DFT results

tetragonal UOSe (P4/nmm) was studied in r2SCAN, where its E_form equals -2.69 eV per atom.